- TaMoB2 [Amm2], (111) surface: BEEF-vdW, on RPBE's structures BEEF-vdW oxygen adsorption energy E_ads -1.39 eV